First-principles data

| compound | symmetry | method | remark | E_form [eV per atom] |
|---|---|---|---|---|
| Hf3Zr2C5 | R-3m, no. 166 | GGA-PBE | - | -1.02 |
| HfZrMo2W2 | Imm2, no. 44 | GGA-PBE | - | -0.15 |
| Sn4Si3Ge5 | Cm, no. 8 | r²SCAN | - | 0.09 |
| In4AlP4As | Cm, no. 8 | DFT-LDA | doubtful: it includes the strain energy of another functional's geometry | -0.28 |